Simulation summary

PBE0 run on ThB2O5 (P21/c) finished: heat of formation = -3.08 eV per atom
r2SCAN+U+rVV10 run on O11 V2 W2 (#12) finished: heat of formation = -2.20 eV per atom
DFT (PBEsol) run on B5 C1 N4 (#51) finished: heat of formation = -1.02 eV per atom
DFT (r2SCAN) run on Al1 Au4 S2 (#147) finished: heat of formation = -0.36 eV per atom